DFT results

formula & symmetry & case & functional & mean isomer shift against InSb [mm/s] \\
\hline
Hf$_{10}$RuSb$_5$ & I422 & Mössbauer hyperfine parameters of 121Sb & r²SCAN & 2.55 \\
Sr$_4$TlSb$_3$O & I4/mcm & Mössbauer hyperfine parameters of 121Sb & r2SCAN+rVV10 & 0.26 \\
Ca2PdCu3Sb4 & P-4m2 & 121Sb Mössbauer spectrum & r²SCAN & 0.16 \\
Pd$_3$ZnSb$_8$ & R$\bar{3}$ & Mössbauer hyperfine parameters of 121Sb & r²SCAN & -1.47 \\